compound	symmetry	case	theory	remark	result
Al₂Ni	P-3m1, No. 164	+1% isotropic strain within the (0001) plane	MEAM (force field)	without LO-TO splitting	highest phonon wavenumber at q = 0 (without LO–TO splitting) 324 1/cm
TiMoC	I-4m2	-	PET-OMat-S (machine-learned potential)	-	K_0 189 GPa